Q: What does PBEsol ΔSCF on r2SCAN+rVV10 geometries give for a surface Si atom (bonded to 3 Si, and to O of the adsorbate; 0.4 Å below the adsorbate-free surface's top heavy atom) beside intact adsorbed acetylacetone (enol) on bare Si(100), with buckled dimers (p(2×2)) (coverage 0.85 per nm²) (remark: at best metastable, as a reacted form is lower)?
A: The Si 2p3/2 core-level binding energy (CLBE, from the surface's pre-adsorption vacuum level, aligned to one measured peak) is 104.97 eV and the Si 2p3/2 BE shift from the substrate signal is 0.63 eV.